DFT results

We ran transition-state theory on optB88-vdW//r2SCAN+rVV10 (no better than guessing on published processes) on the initial uptake of bis(ethylcyclopentadienyl)ruthenium after the inhibitor pyridine (100 Pa; a layer with a one-molecule gap in each cell wherever it stays) on bare Cu(111) versus methylated amorphous SiO2 (a model of SiOCH), with 2.8 Si-CH3 and 1.4 OH per nm² (precursor at 10 Pa) (remark: r2SCAN+rVV10 missed its lab check on sticking probabilities; first steps on ideal surfaces, not a film's selectivity; one patch of a glass that a learned potential made; the limits are for a further step that takes 1 s or no time; the slab may have a lower form; this approach missed its lab check on selectivity; uptake on Cu(111) is rough; uptake on SiOCH may be too high) and found that its lower limit of log10 of the uptake rate on Cu(111) over that on SiOCH (150 °C) is 9.4, its lower limit of log10 of the uptake rate on Cu(111) over that on SiOCH (250 °C) is 9.8, its lower limit of log10 of the uptake rate on Cu(111) over that on SiOCH (350 °C) is 7.6, its upper limit of log10 of the uptake rate on Cu(111) over that on SiOCH (150 °C) is 18.1, its upper limit of log10 of the uptake rate on Cu(111) over that on SiOCH (250 °C) is 13.2 and its upper limit of log10 of the uptake rate on Cu(111) over that on SiOCH (350 °C) is 10.4.